Computed values

crystal, symmetry, theory, density of states within about 0.2 eV of the Fermi level [states/eV per atom]
LiZn9, "P4/mmm, No. 123", SOGGA, 0.297